Simulation summary

| Compound | Space group | Theory | Smallest distance between the centers of two waveguides for 1310 nm light [nm] |
|---|---|---|---|
| Cu2InAlSeS3 | P1 | MPB, on r2SCAN with the gap of HSE06 | 1311 |
| In₂(CN₂)₃ | R3̄c, No. 167 | MPB, on r2SCAN with the gap of HSE06 | 1708 |